DFT results

Compound, Space group, Case, Theory, Result
Sr2PdIn2Sn4, I4/mmm, "(101) surface, 11.4 Å film", r2SCAN+D3(BJ)-ATM, surface energy 0.64 J/m²
monoclinic Ge₃SiC(010), Cm, 3.7 Å thin film, optB88-vdW, electron affinity 4.31 eV
montebrasite (LiHAlPO₅), -, "Si_Al (site 1 of 2), site fraction 1/4", hybrid DFT (HSE06), calculated widest gap near the Fermi level 5.301 eV; calculated gap between filled and empty levels 1.106 eV; net spin moment of the cell 1 μB; largest spin moment on one atom 0.332 μB
monoclinic La₄GaSb, C2/c, "neutral V_Ga, 24 atoms per supercell", DFT-PBEsol, density of states within about 0.4 eV of the Fermi level 1.175 states/eV per atom
tetragonal Sr₂CaAu₄Ga₃, P4̄m2, "neutral V_Sr, 30 atoms per supercell", DFT (r2SCAN), mean outward shift of the defect site's first shell of neighbours 0.026 Å; largest shift of a host atom 0.756 Å
monoclinic FePd₂Ni₆(001), C2/m, 10.8 Å thin film, PET-OMat-S (machine-learned potential), surface energy 1.84 J/m²
LaPdIn, P-62m, "(10-10) surface, 6.6 Å film", DFT-PBEsol, work function 2.74 eV
elpasolite-type K₂LiFeF₆, -, "O_F, site fraction 1/24", DFT (r2SCAN), substitution energy 2.95 eV